Computed values

compound & space group & case & theory & remark & result \\
\hline
Li2CuAs & P63/mmc & (0001) surface & RPBE & on (0001), next to As, Cu and Li & activation barrier E$_{a}$ for N$_{2}$(ads) dissociation calculated with the RPBE functional 4.57 eV; activation barrier E$_{a}$ for dissociating gaseous N$_{2}$ on the surface, calculated with the RPBE functional 4.40 eV; E$_{ads}$(dissociated N$_{2}$, adjacent fragments, RPBE) 3.70 eV; RPBE transition-state energy for N$_{2}$ dissociation 4.404 eV \\
sodium manganese arsenide (Na$_{2}$MnAs$_{2}$) & Ibam, no. 72 & (0 1 0) face & RPBE & on (010), next to As, Mn and Na & activation barrier E$_{a}$ for N$_{2}$(ads) dissociation calculated with the RPBE functional 2.31 eV; activation barrier E$_{a}$ for dissociating gaseous N$_{2}$ on the surface, calculated with the RPBE functional 2.24 eV; E$_{ads}$(dissociated N$_{2}$, adjacent fragments, RPBE) 1.65 eV; RPBE transition-state energy for N$_{2}$ dissociation 2.235 eV \\
Ho2Ni2Al & Immm & (001) surface & RPBE & on (001), next to Ho and Ni & activation barrier E$_{a}$ for N$_{2}$(ads) dissociation calculated with the RPBE functional 0.83 eV; activation barrier E$_{a}$ for dissociating gaseous N$_{2}$ on the surface, calculated with the RPBE functional 0.55 eV; RPBE transition-state energy for N$_{2}$ dissociation 0.55 eV \\
La2Rh2Au & Cmmm & (041) surface & RPBE & on (041), next to La and Rh & activation barrier E$_{a}$ for N$_{2}$(ads) dissociation calculated with the RPBE functional 2.60 eV; activation barrier E$_{a}$ for dissociating gaseous N$_{2}$ on the surface, calculated with the RPBE functional 2.48 eV; RPBE transition-state energy for N$_{2}$ dissociation 2.48 eV \\
Pr2Rh5B4 & Fmmm & (010) surface & RPBE & on (010), next to B, Pr and Rh & activation barrier E$_{a}$ for N$_{2}$(ads) dissociation calculated with the RPBE functional 1.32 eV; activation barrier E$_{a}$ for dissociating gaseous N$_{2}$ on the surface, calculated with the RPBE functional 0.55 eV; E$_{ads}$(dissociated N$_{2}$, adjacent fragments, RPBE) -1.21 eV; RPBE transition-state energy for N$_{2}$ dissociation 0.55 eV \\
TmPdSn & Pnma & (101) surface & RPBE & on (101), next to Pd, Sn and Tm & activation barrier E$_{a}$ for N$_{2}$(ads) dissociation calculated with the RPBE functional 1.95 eV; activation barrier E$_{a}$ for dissociating gaseous N$_{2}$ on the surface, calculated with the RPBE functional 1.66 eV; E$_{ads}$(dissociated N$_{2}$, adjacent fragments, RPBE) 0.30 eV; RPBE transition-state energy for N$_{2}$ dissociation 1.658 eV \\
SrEu$_{2}$Zn intermetallic & P4/mmm, no. 123 & (0 0 1) face & RPBE & on the Sr side of (001), next to Eu and Sr & activation barrier E$_{a}$ for N$_{2}$(ads) dissociation calculated with the RPBE functional 1.11 eV; RPBE transition-state energy for N$_{2}$ dissociation -0.802 eV \\
Ru$_{3}$Ir$_{7}$ intermetallic & C2/m, no. 12 & (1 1 $\bar{2}$) face & RPBE & on (11−2), next to Ir and Ru & activation barrier E$_{a}$ for N$_{2}$(ads) dissociation calculated with the RPBE functional 2.36 eV; activation barrier E$_{a}$ for dissociating gaseous N$_{2}$ on the surface, calculated with the RPBE functional 1.99 eV; E$_{ads}$(dissociated N$_{2}$, adjacent fragments, RPBE) 0.94 eV; RPBE transition-state energy for N$_{2}$ dissociation 1.987 eV \\
Fe2TiSi & Fm-3m & (110) surface & RPBE & on (110), next to Fe and Ti & activation barrier E$_{a}$ for N$_{2}$(ads) dissociation calculated with the RPBE functional 1.83 eV; activation barrier E$_{a}$ for dissociating gaseous N$_{2}$ on the surface, calculated with the RPBE functional 0.50 eV; RPBE transition-state energy for N$_{2}$ dissociation 0.496 eV \\
RuIr4 & I4/m & (121) surface & RPBE & on (121), next to Ir and Ru & activation barrier E$_{a}$ for N$_{2}$(ads) dissociation calculated with the RPBE functional 2.54 eV; activation barrier E$_{a}$ for dissociating gaseous N$_{2}$ on the surface, calculated with the RPBE functional 2.28 eV; E$_{ads}$(dissociated N$_{2}$, adjacent fragments, RPBE) 0.37 eV; RPBE transition-state energy for N$_{2}$ dissociation 2.282 eV \\
TiFeCoAl intermetallic & F$\bar{4}$3m, no. 216 & (1 1 0) face & RPBE & on (110), next to Co, Fe and Ti & activation barrier E$_{a}$ for N$_{2}$(ads) dissociation calculated with the RPBE functional 1.52 eV; activation barrier E$_{a}$ for dissociating gaseous N$_{2}$ on the surface, calculated with the RPBE functional 0.23 eV; RPBE transition-state energy for N$_{2}$ dissociation 0.225 eV \\
zirconium chromium antimonide (Zr$_{5}$CrSb$_{2}$) & I4/mcm, no. 140 & (1 0 0) face & RPBE & on (100), next to Cr and Zr & activation barrier E$_{a}$ for N$_{2}$(ads) dissociation calculated with the RPBE functional 1.22 eV; E$_{ads}$(dissociated N$_{2}$, adjacent fragments, RPBE) -2.93 eV \\
Hf$_{2}$Cu$_{2}$In intermetallic & P4$_{2}$/mnm, no. 136 & (1 0 1) face & RPBE & on (101), next to Cu, Hf and In & activation barrier E$_{a}$ for N$_{2}$(ads) dissociation calculated with the RPBE functional 1.09 eV; activation barrier E$_{a}$ for dissociating gaseous N$_{2}$ on the surface, calculated with the RPBE functional 0.04 eV; E$_{ads}$(dissociated N$_{2}$, adjacent fragments, RPBE) -2.06 eV; RPBE transition-state energy for N$_{2}$ dissociation 0.041 eV \\